Calculated properties

Q: What does DFT-r2SCAN give for an In atom (bonded to 5 O; 3.75 Å from the defect) at an O vacancy (charge 0; the missing O was bonded to 3 In; nearest metals In at 2.1 Å, In at 2.2 Å, In at 2.8 Å, In at 3.6 Å and In at 3.6 Å) in amorphous InGaZnO_x (In/Ga/Zn molar ratio 10/1/1) (remark: not checked against measurements; a learned potential made the glass; it may ionize in a larger cell; includes a lasting rearrangement of the glass; with the core hole its sign may differ)?
A: The In 1s binding energy shift without final-state effects, relative to the In average in the defect-free film is 0.33 eV and the initial-state In 1s core-level binding energy shift relative to the same atom in the defect-free structure is -0.11 eV.